DFT results

At the r2SCAN on HSE06 geometries level, In on Hf's site next to interstitial Li in monoclinic HfO2 (space group P21/c) (charge -1, spin 1/2, about C1 symmetry, nucleus: Hf with 7 O at 2.08 to 2.24 Å, 3.23 Å from the atom with the most spin) (remark: hardly checked against measurements for such a metal; this charge is never the stable one; the orbital term is left out, and may be large; the isotropic part lacks core polarization) shows a Hf-177 isotropic HFCC of -25.2 MHz and a ¹⁷⁷Hf anisotropic hyperfine parameter b (A∥ = a + 2b) of 4.56 MHz.